DFT results

The (100) surface of tetragonal Zr8Au intermetallic [I4/mmm] (4.8 Å film) was studied in PET-OMAD-S (machine-learned potential), where its surface energy γ equals 1.79 J/m^2.